a-SiO2 slab with 4.1 surface OH per nm², tricarbonyl(trimethylenemethane)ruthenium adsorbed on a full inhibitor layer of (3-aminopropyl)triethoxysilane (bound by APTES + H* → SiC7H18NO2* + C2H6O; 1.4 per nm²), cell footprint 1.45 nm², gas pressure set to 10 Pa by transition-state theory on ωB97M-V//r²SCAN+rVV10 (remark: not checked against measurements; one patch of a glass that a learned potential made; the slab has a lower form; with estimated vibrations) → base-10 logarithm of the equilibrium fractional coverage of the intact adsorbate at 250 °C, without reactions -8.0
bare Ru(0001), (1-ethyl-1,4-cyclohexadiene)(ethylbenzene)ruthenium adsorbed on a full inhibitor layer of (dimethylamino)trimethylsilane (bound by SiMe3(NMe2) → SiC5H14N* + ½ H2; 1.9 per nm²), 1.57 nm² cell, gas at 10 Pa by transition-state theory on r²SCAN+rVV10 (remark: not checked against measurements; with estimated vibrations) → base-10 logarithm of the equilibrium fractional coverage of the intact adsorbate at 250 °C, without reactions -12.8
clean W(110), tetrakis(tert-butoxo)hafnium adsorbed on a full inhibitor layer of bis(dimethylamino)dimethylsilane (bound by SiMe2(NMe2)2 → SiC4H12N* + C2H6N*; 1.3 per nm²), cell footprint 1.48 nm², gas pressure set to 10 Pa by transition-state theory on optB88-vdW//r²SCAN+rVV10 (remark: not checked against measurements; with estimated vibrations) → base-10 logarithm of the equilibrium fractional coverage of the intact adsorbate at 250 °C, without reactions -6.6